Calculated properties

Task: estimate the HSE06+D3(BJ) result for S_O near the a-HfO2/monolayer MoS2 interface (site in the amorphous HfO2 film, 1.2 Å off interface 1, CN = 3 (Hf)) (remark: one site in one model; a metastable level; includes a wider rearrangement of the stack; this method missed its lab check; includes rebonding).
Answer: configuration coordinate displacement ΔQ for the +2/+1 transition 18.9 amu^½ Å

Q: What does r2SCAN meta-GGA give for Al on Ga's site next to a vacancy of O in beta-Ga2O3 (space group C2/m) (on the O site with 3 Ga neighbours at a mean 1.91 Å and the Ga site with 6 O neighbours at a mean 2.00 Å, net spin 1 μB at charge +1 and 0 μB at charge 0, in a metastable form at charge 0) (remark: one charge is never the lowest (negative U); the pair isn't bound at some charges)?
A: The configuration coordinate displacement ΔQ for the +1/0 transition is 5.16 amu^½ Å and the max. atomic displacement, +1/0 is 0.51 Å.

Task: estimate the DD-r2SCAN result for a W monovacancy (V_W) in tungstenite (WS2) (space group P63/mmc, No. 194) (net magnetization 1 μB (q = -1), 2 μB (q = -2)) (remark: the spin is unsure; an unsure charge correction).
Answer: configuration coordinate displacement ΔQ for the -1/-2 transition 1.15 amu^½ Å and max. atomic displacement, -1/-2 0.04 Å

Q: What does r2SCAN meta-GGA give for a Cd-for-Ga substitution paired with a Ga monovacancy (Cd_Ga–V_Ga) in α-GaN (net magnetization 3 μB (q = -1), 2 μB (q = -2)) (remark: the spin is unsure; the pair isn't bound at some charges)?
A: The configuration coordinate displacement ΔQ for the -1/-2 transition is 1.35 amu^½ Å and the max. atomic displacement, -1/-2 is 0.08 Å.

Task: estimate the DD-r2SCAN result for S on O's site in HfZrO4 (space group Pc) (on the O site with 2 Hf + 1 Zr neighbours at a mean 2.11 Å, net spin 1 μB at charge +1 and 0 μB at charge 0) (remark: one charge is never the lowest (negative U)).
Answer: configuration coordinate displacement ΔQ for the +1/0 transition 2.69 amu^½ Å and max. atomic displacement, +1/0 0.25 Å

Task: estimate the HISS result for a Mo-for-Al substitution (Mo_Al) in alpha-Al2O3 (space group R-3c, No. 167) (net spin moment: 0 μB for charge -3, 1 μB for charge -4, metastable defect configuration for charge -3) (remark: a lower electronic state was found; an unsure charge correction).
Answer: configuration coordinate displacement ΔQ for the -3/-4 transition 1.18 amu^½ Å and max. atomic displacement, -3/-4 0.10 Å

Task: estimate the HSE06 hybrid DFT result for V_O near the Si2N2O/Si(001) interface (site in the amorphous Si2N2O film, 4.0 Å off interface 1, CN = 2 (Si)) (remark: one site in one model; a metastable level; this method missed its lab check).
Answer: configuration coordinate displacement ΔQ for the +2/+1 transition 3.1 amu^½ Å

Task: estimate the r2SCAN meta-GGA result for Os on Ti's site in tetragonal SrTiO3 (space group I4/mcm) (net spin 2 μB at charge 0 and 1 μB at charge -1) (remark: depends on the cell's size; may include a distortion of the host itself).
Answer: configuration coordinate displacement ΔQ for the 0/-1 transition 1.37 amu^½ Å and max. atomic displacement, 0/-1 0.06 Å

Q: What does HISS give for a Cl-for-C substitution paired with an interstitial F atom (Cl_C–F_i) in 4H-SiC (k configuration on the C sublattice, M(q = +2) = 0 μ_B, M(q = +1) = 1 μ_B)?
A: The configuration coordinate displacement ΔQ for the +2/+1 transition is 1.63 amu^½ Å and the max. atomic displacement, +2/+1 is 0.26 Å.

Q: What does DD-r2SCAN give for an Ir-for-In substitution (Ir_In) in bixbyite In2O3 (space group Ia-3, No. 206) (In site, CN = 6 (O), d_avg = 2.18 Å, M = 2 μB (q = +2), 1 μB (q = +1))?
A: The configuration coordinate displacement ΔQ for the +2/+1 transition is 1.73 amu^½ Å and the max. atomic displacement, +2/+1 is 0.14 Å.

Q: What does HSE06 hybrid DFT give for interstitial H near the interfaces of Hf0.5Zr0.5O2 on an interfacial SiO2 layer on Si(001) (2.3 Angstrom into the amorphous Hf0.5Zr0.5O2 layer from interface 2, the first SiO2–Hf0.5Zr0.5O2 interface, bonded to 1 O at charge +1, to 2 Hf at charge -1) (remark: one site in one model; a metastable level; includes a wider rearrangement of the stack; the H stays a proton, with its electrons on the stack's own atoms; this method missed its lab check; includes rebonding)?
A: The configuration coordinate displacement ΔQ for the 0/-1 transition is 16.1 amu^½ Å.

Task: estimate the HSE06 hybrid DFT result for interstitial O near the interface of SiO2 on the polar faces of 4H-SiC (0.6 Å into the amorphous SiO2 from interface 2, the C face, (000-1), of 4H-SiC against SiO2, bonded to 2 Si at charge 0, bonded to 2 Si at charge -2) (remark: one site in one model; includes a wider rearrangement of the stack; its rebonding leaves an atom further out short of a bond; the defect moves or rebonds away from this site; not converged with the cell's size; this method missed its lab check; includes rebonding).
Answer: configuration coordinate displacement ΔQ for the 0/-2 transition 8.3 amu^½ Å